First-principles data

At the transition-state theory on rev-vdW-DF2//r²SCAN+rVV10 level, the reaction BCl3 → BCl2* + Cl* (dissociative adsorption) on uncovered Cu(111) surface (in-plane supercell area 0.88 nm²) (remark: r2SCAN+rVV10 missed its lab check on barriers) shows a log10 of the rate coefficient in s⁻¹ for crossing the barrier out of the adsorbed state at 300 °C of 11.5 and a log10 of the rate coefficient in s⁻¹ for crossing the barrier out of the adsorbed state at 400 °C of 11.7.
According to rev-vdW-DF2, a single Cu adatom on bare GaAs(110) (unreacted with the surface) (remark: the same calculation in r2SCAN+rVV10 missed its lab check) has an adsorption energy relative to the isolated gas-phase atom (positive = exothermic) of 2.09 eV.
At the ωB97M-V//ωB97X-D3(BJ) level, the gas-phase dissociative ionization e⁻ + CFClI → CFI + Cl⁺ + 2 e⁻ (remark: not checked against measurements) shows a reaction threshold energy from thermochemistry at 0 K of 15.70 eV.
At the TASK on r²SCAN geometries level, the extrinsic-type stacking fault on the (0001) plane of silicon carbide [#186] (repeat distance 53 Å) (remark: not checked against measurements) shows a calculated Eg without the fault of 3.053 eV.